Compound, Space group, Functional, Position of the reflectivity dip [nm], Reflectance at the dip [%]
TmCoSi2, #63, DFT-r2SCAN, 560, 38
Sc3PdZn3Ge2, P-62m, DFT-r2SCAN, 520, 45
LaNb4O6, #123, DFT-r2SCAN, 400, 31
Sc2InAl2, #65, DFT-r2SCAN, 460, 48
YRh3P, I4mm, DFT-r2SCAN, 560, 55
TiMnFe, Imma, DFT-r2SCAN, 400, 48
Y2RhAl8, P4/mmm, DFT-r2SCAN, 720, 54
Sc7Au3N2, Cmmm, DFT-r2SCAN, 400, 32
MgHf2Ru5B2, #127, DFT-r2SCAN, 580, 44
CaMgZnIn, #216, DFT-r2SCAN, 430, 50
Sr2Ag3ZnAl4, #115, DFT-r2SCAN, 670, 66
YPtZn2Ga, #44, DFT-r2SCAN, 500, 46
PtAsSe, #198, DFT-r2SCAN, 720, 32
V2MoMn, #225, DFT-r2SCAN, 530, 52
YScZn4, #191, DFT-r2SCAN, 390, 31
TiVMo6, #123, DFT-r2SCAN, 390, 54